Ir (iridium) (Fm-3m), (111) cleavage through a layer of interstitial He, 3.91 He per nm² or 1 per 4 primitive cells of the plane, neutral cell, cut between atomic planes 2.22 Å apart by r2SCAN (remark: not checked against measurements) → segregation energy per He atom from the bulk to the relaxed fracture surface (negative for an embrittler) -6.55 eV, change in relaxed work of separation ΔW_sep/W_sep,0 relative to the pure crystal -81.4 %, energy per unit cross-sectional area to cleave into two relaxed surfaces 0.939 J m-2